With GGA-PBEsol, we obtain for TaP [P-62m] a formation energy of -0.38 eV per atom.
With rVV10, we obtain for SbAsTeSe2 [No. 8] a formation energy of -0.13 eV per atom.
With LDA, we obtain for RbLiSe [No. 129] a formation energy of -1.25 eV per atom.
Calculations on ThCr2Si2-type BaRu2As2 [No. 139] with r²SCAN yield a formation energy of -0.82 eV per atom.
With MACE-MPA-0+D3(BJ) (machine-learned potential), we obtain for K2SiAs2 [No. 72] a formation energy of -0.47 eV per atom.
With BEEF-vdW, we obtain for V2Ag5Au3 [Amm2] a formation energy of 0.15 eV per atom.
With PET-OMat-S (machine-learned potential), we obtain for ordered HgS0.4Se0.6 [No. 119] a formation energy of -0.16 eV per atom.
Calculations on NbS2Cl2 [No. 12] with r²SCAN+rVV10 (remark: doubtful: it includes the strain energy of another functional's geometry) yield a formation energy of -1.32 eV per atom.
With r²SCAN+SOC, we obtain for W2Ru2CN [No. 44] (remark: doubtful: it includes the strain energy of another functional's geometry) a formation energy of 0.17 eV per atom.
Calculations on half-Heusler NaMgP with PET-OMat-S (machine-learned potential) yield a formation energy of -0.53 eV per atom.
Calculations on Hf2TiTe6 [No. 148] with r²SCAN+rVV10 yield a formation energy of -0.92 eV per atom.
Calculations on Fr2PBr5 [No. 107] with BEEF-vdW yield a formation energy of -1.23 eV per atom.
Calculations on CoPt7Ge2 [Cm] with r²SCAN+rVV10 yield a formation energy of -0.20 eV per atom.
With r²SCAN, we obtain for MgCd2SSe2 [No. 71] a formation energy of -0.95 eV per atom.
With PET-OMat-S (machine-learned potential), we obtain for L12 AuNi3 a formation energy of 0.08 eV per atom.
With GGA-PBEsol, we obtain for ordered In0.8Ga0.2As [No. 82] a formation energy of -0.22 eV per atom.
With r²SCAN+D3(BJ)-ATM, we obtain for FrScO2 [P63/mmc] a formation energy of -2.72 eV per atom.
Calculations on Ca4Al6O13 [I-43m] with r²SCAN yield a formation energy of -3.28 eV per atom.
Calculations on FeCu2Sn4 [No. 139] with LDA (remark: doubtful: it includes the strain energy of another functional's geometry) yield a formation energy of 0.28 eV per atom.
With GGA-PBEsol, we obtain for SrNiTeO6 [P312] a formation energy of -1.57 eV per atom.
Calculations on chalcopyrite ZnSiSb2 with GGA-PBEsol yield a formation energy of 0.05 eV per atom.
Calculations on TiBC [No. 194] with HSE06 (remark: doubtful: it includes the strain energy of another functional's geometry) yield a formation energy of -0.56 eV per atom.
With SCAN, we obtain for YHfAg4 [No. 65] a formation energy of -0.20 eV per atom.
With optPBE-vdW, we obtain for ZrSi [No. 221] a formation energy of -0.30 eV per atom. Measurements on ZrSi (FeB type, Pnma) find a formation enthalpy of -0.802 eV/atom (298 K).
With LDA, we obtain for RbInBr6 [No. 1] (remark: doubtful: it includes the strain energy of another functional's geometry) a formation energy of -1.14 eV per atom.
With HSE06, we obtain for Cs2SeCl4Br2 [No. 139] a formation energy of -1.15 eV per atom.
With SCAN, we obtain for HfAu2Zn [No. 225] a formation energy of -0.58 eV per atom.
Calculations on Sn3C5 [No. 215] with MS1 yield a formation energy of 1.25 eV per atom.
Calculations on YHTe2 [No. 11] with vdW-DF2 yield a formation energy of -0.82 eV per atom.
Calculations on Y6O [P-31m] with LDA (remark: doubtful: it includes the strain energy of another functional's geometry) yield a formation energy of -0.91 eV per atom.
Calculations on ordered Hf0.75Zr0.25C [No. 221] with LDA (remark: doubtful: it includes the strain energy of another functional's geometry) yield a formation energy of -1.04 eV per atom.
With GGA-PBEsol, we obtain for PbSnO3 [No. 148] a formation energy of -1.49 eV per atom.